tetragonal Ni4SnBi (space group #139), (001) face, no spin by r2SCAN -> surface energy 0.10 J/m2
tetragonal CsPt2P2 (space group #139), (001) face by r2SCAN (remark: perhaps lowered by a distortion) -> surface energy 0.33 J/m2
tetragonal Ac2O2Te (space group #139), (001) face by r2SCAN+rVV10 -> surface energy 0.86 J/m2
ZrTe (space group P-6m2), (20-21) surface by r2SCAN+rVV10 -> surface energy 1.43 J/m2
cubic ZrN, (100) face by PBE -> surface energy 1.40 J/m2
rhombohedral KScS2 (space group #166), (10-14) face by PBE -> surface energy 0.30 J/m2
La3Al (space group Pm-3m), (211) surface by PBE -> surface energy 0.86 J/m2
Heusler LuPd2In (space group Fm-3m), (111) surface by r2SCAN -> surface energy 1.46 J/m2
tetragonal SrBe2N2 (space group #140), (103) face by r2SCAN+rVV10 -> surface energy 1.38 J/m2
monoclinic BeGa5Te6 (space group #8), (001) face by r2SCAN -> surface energy 0.06 J/m2
hexagonal TiRe4OsN2 (space group #187), (20-21) face by r2SCAN -> surface energy 3.37 J/m2
orthorhombic Tm2AlSi2 (space group #71), (112) face by r2SCAN -> surface energy 1.36 J/m2